Calculated properties

Within DFT-PBEsol, Al2CuCo2IrMn2 (space group P-4m2) is found to have a density of states within about 0.4 eV of the Fermi level of 0.576 states/eV per atom, a spin polarisation near the Fermi level of 22.64 % and a largest spin moment on one atom of 3.019 μB.
Within DFT-r2SCAN, Bi at the Sb position in pyrochlore calcium pyroantimonate (1 in 8) (remark: doubtful) is found to have a substitution energy of 2.80 eV.
Sc5S7 (space group C2/m) was studied in vdW-DF-cx, where its density of states within about 0.4 eV of the Fermi level equals 0.255 states/eV per atom.
A neutral Al vacancy (site 2 of 2) in Ga6Al2AsSb7 (space group P3m1) (48-atom cell, from the pure elements) was studied in SevenNet-l3i5 (machine-learned potential), where its formation energy equals 1.47 eV.
The (11-20) face of CuNiSr2P2 (space group P-6m2) (4.0 Å film) was studied in DFT-HSE06 (remark: doubtful), where its electron affinity equals 2.73 eV.
Within DFT-r2SCAN, neutral antisite Zn on the Au sublattice in ZnAuNb4C2 (space group P-6m2) (32-atom cell, from the pure elements) is found to have a formation energy of 0.17 eV.
Within MACE-MPA-0 (machine-learned potential), Co7Ru5 (space group P3m1) is found to have a formation energy of 0.11 eV per atom.
A (100) slab of AuRhFe2 (about 8 Å thick ({110} on the underlying tetragonal axes), with Ni for the outermost Au) was studied in PBEsol+DMFT, where its largest lasting moment of a d shell in the paramagnet equals 2.814 μB and its largest instantaneous moment of a d shell equals 2.951 μB.